Computed values

- Cl9NaRb3Sc2 (space group P-3m1): r2SCAN+rVV10 magnetic moment 0.07 μ_B/atom
- Ti4V (space group P-1): DFT-r2SCAN magnetic moment 0.00 μ_B/atom
- B2C8CuN8 (space group C2/m): r2SCAN+rVV10 magnetic moment 0.05 μ_B/atom
- Al4FeRh3 (space group P4/mmm): DFT-r2SCAN magnetic moment 0.07 μ_B/atom
- CuLiO12V4 (space group C2): DFT-r2SCAN magnetic moment 0.11 μ_B/atom
- La6MgCo3 (space group Cmc21): DFT-r2SCAN magnetic moment 0.00 μ_B/atom
- CoNi4Zn (space group P4/mmm): DFT-r2SCAN magnetic moment 0.00 μ_B/atom
- Cl6Cu2K3 (space group Immm): r2SCAN+rVV10 magnetic moment 0.00 μ_B/atom
- MnGeBr4 (space group C2/m): r2SCAN+U+rVV10 magnetic moment 0.00 μ_B/atom
- Zr3TiZn2 (space group P4/mmm): DFT-r2SCAN magnetic moment 0.00 μ_B/atom
- NiRh6Pd (space group C2/m): DFT-r2SCAN magnetic moment 0.35 μ_B/atom
- Ti5NbIr2 (space group P-4m2): DFT-r2SCAN magnetic moment 0.00 μ_B/atom
- CrCs2LiO4 (space group Cc): r2SCAN+U magnetic moment 0.12 μ_B/atom
- CoLa4Sb2 (space group I4/mmm): r2SCAN+rVV10 magnetic moment 0.00 μ_B/atom
- Rb2Cu3NpF12 (space group C2): r2SCAN+rVV10 magnetic moment 0.00 μ_B/atom
- AlFe6V (space group P4/mmm): DFT-r2SCAN magnetic moment 1.62 μ_B/atom